First-principles data

compound, symmetry, system, method, remark, result, measured
C10H6As4Se4, Fmmm, -, rVV10, -, average volume per atom 17.1 Å^3/atom, -
Ti3MnPd4, P4/mmm, -, r2SCAN, -, ΔE_f -0.51 eV/atom, -
Sc5Cu4Al, P4/mmm, -, LDA, -, N(E) within ~0.2 eV of E_F 0.730 states/eV per atom, -
SnCd3SeTe3, R3m, -, r2SCAN, -, average volume per atom 36.1 Å^3/atom, -
ordered Si0.5Sn0.5, P4122, -, SG4, doubtful: the gap is so narrow that the bands may be crossed or inverted, calculated lowest direct band-gap energy E_dir 0.056 eV, -
MgHg3SeTe3, R3m, -, PET-MAD-S 1.6+D3(BJ) (machine-learned potential), -, ΔE_f -0.46 eV/atom, -
ordered In0.5Al0.5S, Cm, -, PBEsol, -, ΔE_f -0.79 eV/atom, -
AuGe4, Ccce, +2.4% biaxial strain in the (010) plane, r2SCAN, -, N(E) within ~0.2 eV of E_F 0.375 states/eV per atom, -
alpha-WSnO4, -, under +2.4% shear between [010] and [001], HSE06, doubtful: the differences between the cells may be largely numerical noise or rounding, calculated lowest direct band-gap energy E_dir 2.207 eV, "unstrained WSnO4 (β, cubic, P213): band gap = 2.6 eV"
Au2MgGeS4, Pmn21, -, PET-OMat-S (machine-learned potential), -, Voigt–Reuss–Hill shear modulus 7.91 GPa; Young's modulus E in the Hill approximation 19.94 GPa; polycrystalline Poisson's ratio ν (Hill average) 0.260; polycrystalline P-wave velocity 2.141 km/s; v_t (polycrystal) 1.219 km/s; Debye temperature from elastic wave velocities 139.6 K, -
YNi2TaO6, R3, -, PBEsol+U, -, magnetic moment 0.00 μB/atom, -
CsNaOsO4, I-4, -, r2SCAN, -, average volume per atom 23.3 Å^3/atom, -